formula, system, functional, remark, "energy of the reaction's starting structure, taking the isolated uncharged passivated site plus NH₃ in vacuum as zero [eV]", energy of the transition state with respect to a lone neutral passivated site and a free NH₃ molecule [eV], FS energy vs. lone neutral passivated center and NH₃(g) [eV]
dangling bond of Si3≡Si• type near the Si(001)/HfO₂ interface, "0.6 Å into the Si from interface 1, the upper (001) face of Si against HfO2, total charge 0, reaction: Si-H + NH3 → Si-NH2 + H2", HSE06 hybrid DFT, one path at one site in one model; the bonds that change differ from those named; not checked against measurements, 1.00, 1.33, 0.83